Simulation summary

At the r2SCAN+rVV10//rev-vdW-DF2 level, the reaction AlH(CH3)2F(a) → AlH(CH3)2(a) + F(a) on Al-terminated γ-TiAl(110) (remark: the same calculation in rev-vdW-DF2 missed its lab check; the slab's lower magnetic state isn't used) shows a forward barrier E_a,fwd, referenced to the adsorbed reactant of 0.47 eV.